We ran PBEsol+DMFT on Si3Ti2V [#38] (external pressure of 12 GPa) and found that its largest lasting magnetic moment of any d shell in the paramagnetic regime is 0.294 Bohr magnetons, its largest instantaneous d-shell magnetic moment is 1.869 Bohr magnetons and its quasiparticle mass renormalization is 1.216.
We ran PBEsol+DMFT on InMn2Rh [#216] (lattice fixed to that of Mn2CoIn) and found that its largest lasting magnetic moment of any d shell in the paramagnetic regime is 3.701 Bohr magnetons and its largest instantaneous d-shell magnetic moment is 3.838 Bohr magnetons.